Task: estimate the r2SCAN+rVV10 result for RbTl2SbF6 (space group P1).
Answer: formation enthalpy -2.4 eV/atom

Task: estimate the GGA-PBE result for tetragonal Mg2AuIn2 (space group I4/mmm).
Answer: formation enthalpy -0.3 eV/atom

Task: estimate the r2SCAN+rVV10 result for monoclinic La3SbTe3 (space group C2).
Answer: formation enthalpy -1.8 eV/atom

Task: estimate the GGA-PBEsol result for tetragonal Ti2FeCu2 (space group I4/mmm).
Answer: formation enthalpy -0.2 eV/atom

Q: What does r2SCAN+rVV10 give for hexagonal Mn(OH)Br (space group P63mc)?
A: The formation enthalpy is -1.4 eV/atom.

Task: estimate the GGA-PBE result for rhombohedral CsMn4F12 (space group R3).
Answer: formation enthalpy -2.5 eV/atom

Task: estimate the r²SCAN result for cubic Ba2CuTcO6 (space group Fm-3m).
Answer: formation enthalpy -2.1 eV/atom

Task: estimate the GGA-PBEsol result for HoAg2Si2 (space group I4/mmm).
Answer: formation enthalpy -0.5 eV/atom

Task: estimate the r²SCAN result for monoclinic HfFe6Al6 (space group C2/m).
Answer: formation enthalpy -0.3 eV/atom

Task: estimate the r2SCAN+rVV10 result for rhombohedral Gd2Mg3Au5 (space group R-3m).
Answer: formation enthalpy -0.7 eV/atom

Q: What does r2SCAN+rVV10 give for orthorhombic Zn2InGaTe4 (space group Ama2)?
A: The formation enthalpy is -0.4 eV/atom.

Task: estimate the r2SCAN+D4 result for orthorhombic Bi2S3 (bismuth sulfide) (space group Pnma).
Answer: formation enthalpy -0.4 eV/atom
Experimentally, it has a formation enthalpy of -143 kJ/mol (298 K).

Q: What does HSE give for orthorhombic Li2CaGe (space group Pnma)?
A: The formation enthalpy is -0.5 eV/atom.

Q: What does r²SCAN give for triclinic ZnMo6S8 (space group P1)?
A: The formation enthalpy is -0.8 eV/atom.

Q: What does r2SCAN+U give for rhombohedral LuUO4 (space group R-3m)?
A: The formation enthalpy is -3.7 eV/atom.

Q: What does r²SCAN give for tetragonal SrCu2O2 (space group I4/mmm)?
A: The formation enthalpy is -1.4 eV/atom.

Task: estimate the r²SCAN result for hexagonal Sc6ZnGa (space group P-6m2).
Answer: formation enthalpy -0.3 eV/atom

Q: What does GGA-PBE give for cubic BaPtTe (space group F-43m)?
A: The formation enthalpy is -0.8 eV/atom.

Task: estimate the r²SCAN result for tetragonal Li4TiS4 (space group I-4).
Answer: formation enthalpy -1.5 eV/atom

Q: What does r²SCAN give for D019 Fe3Sn?
A: The formation enthalpy is 0.1 eV/atom.

Q: What does r²SCAN give for cubic CoAsS (cobalt sulfarsenide) (space group P213)?
A: The formation enthalpy is -0.5 eV/atom.

Task: estimate the r2SCAN+rVV10 result for rhombohedral AgBiP2Se6 (space group R3).
Answer: formation enthalpy -0.2 eV/atom

Q: What does HSE give for monoclinic LuAlO3 (LuAP) (space group C2/c)?
A: The formation enthalpy is -3.4 eV/atom.

Task: estimate the r²SCAN result for hexagonal Pb2O3 (lead sesquioxide) (space group P6322).
Answer: formation enthalpy -1.1 eV/atom
Experiment gives Pb2O3 (P21/c) a formation enthalpy of -491.7 kJ/mol (298 K).

Task: estimate the r²SCAN result for CaAu2Al (space group P63/mmc).
Answer: formation enthalpy -0.7 eV/atom

Q: What does optB86b-vdW give for monoclinic TeSe5 (space group C2)?
A: The formation enthalpy is 0.0 eV/atom.

Task: estimate the r²SCAN result for Fe3AsH (space group R-3m).
Answer: formation enthalpy 0.0 eV/atom

Q: What does r²SCAN give for monoclinic K2Ag2IrO4 (space group C2/m)?
A: The formation enthalpy is -0.9 eV/atom.

Task: estimate the r2SCAN+D4 result for monoclinic CN2S2Br2 (space group P21/m).
Answer: formation enthalpy 0.2 eV/atom

Q: What does r²SCAN give for orthorhombic K2Mn3CuP3 (space group Ama2)?
A: The formation enthalpy is -0.6 eV/atom.

Q: What does r2SCAN+U+rVV10 give for RbMnCl4 (space group R-3)?
A: The formation enthalpy is -1.6 eV/atom.

Task: estimate the r2SCAN+U result for hexagonal Sr4Mn3O9 (space group P-6).
Answer: formation enthalpy -2.6 eV/atom